According to GGA-PBEsol, the band of the Si-H stretch of SiH2 bonded to two O (the higher in wavenumber of 2 such; one mode per cell) at the reacting site after the step O-H* + O-SiH3* → (O)2SiH2* + H2 (earlier: SiH3(NiPr2) binds at O-H and loses NiPr2 as HNiPr2) on a-InGaZnO₄ terminated by OH at an areal density of 6.9 nm⁻² (1.2 nm² per periodic cell) (remark: not checked against measurements; one small patch, and a learned potential made the glass; the product may have lower forms) has an IR intensity per cell with the field normal to the surface of 91 km/mol.
According to GGA-PBEsol, the band of the torsion of OH bonded to Hf (mixed with the skeletal bend at Hf bonded to Cl and four O; the lower in wavenumber of 2 such; one mode per cell) at the reacting site before the step O-HfCl(OH)2* + H2O → O-Hf(OH)3* + HCl (earlier: HfCl4 binds at O-H and loses Cl as HCl, then H2O replaces the grafted group's Cl with OH, releasing HCl (twice)) on α-cristobalite SiO2(101) with 4.9 single silanols per nm² (1.6 nm² cell) (remark: not checked against measurements; less sure, as it couples to atoms that were held) has an IR intensity per cell with the field normal to the surface of 45 km/mol.
According to GGA-PBEsol, the band of the twist of CH2 bonded to C and Si (mixed with the rock of CH3 bonded to C; the higher in wavenumber of 2 such; one mode per cell) at the reacting site after the step Si-H* + Si(nPr)(OMe)3 → Si-Si(nPr)(OMe)2* + MeOH on H-terminated Si(100)-(2×1) (one H per dimer atom) (1.2 nm² per periodic cell) (remark: not checked against measurements; the product may have lower forms) has an IR intensity per cell with the field normal to the surface of 0.7 km/mol.
At the GGA-PBEsol level, the band of the bend of NH bonded to two Si (2 modes per cell) at the reacting site before the step N-H* + SiCl4 → N-SiCl3* + HCl on β-Si₃N₄(0001) with NH₂ and NH coverages of 6.0 and 6.0 nm⁻² (1.5 nm² per periodic cell) (remark: not checked against measurements; rough, from few k-points) shows an IR intensity per cell summed over both in-plane directions of 400 km/mol.